formula & space group & case & theory & lowest Γ-point phonon frequency excluding acoustic modes (imaginary reported as negative) [cm⁻¹] \\
\hline
δ1-MoN & - & shear strain of +1.2% between the [11$\bar{2}$0] and [0001] directions & PET-OMat-S (machine-learned potential) & 366.0 \\
Ga$_2$SbB$_2$P$_5$ & Cm & - & PBEsol & 57.25 \\